{"formula": "unsupported 6-cation-layer Hf0.5Zr0.5O2 (001) slab cleaved from the monoclinic P21/c phase", "case": "Hf and Zr in alternate planes, 2×1 cell, bare, doped with 1 Ce for Hf per 53 Å² cell, dopants in the second cation layer at the face with the lower vacuum level before doping", "xc": "r2SCAN+rVV10", "remark": "not checked against measurements", "Ce incorporation energy per Ce (fluorite CeO2 in, monoclinic HfO2 out) [eV per Ce]": 0.603, "change with doping in E_vac(high) − E_vac(low), with high and low denoting the faces as ranked before doping [eV]": 0.00}
{"formula": "unsupported 6-cation-layer ZrO2 (001) slab cleaved from the monoclinic P21/c phase", "case": "bare 2×1 supercell of 54 Å² with 1 Ce substituting for Zr, dopants at mid-film", "xc": "PBEsol on r2SCAN+rVV10 geometries", "remark": "not checked against measurements", "Ce incorporation energy per Ce (fluorite CeO2 in, monoclinic ZrO2 out) [eV per Ce]": 0.534, "absolute change in vacuum-level offset upon doping [eV]": 0.07}